Simulation summary

PBEsol gives ZnCdHg2Te4 in P-42m a volume of 33 Å³ per atom.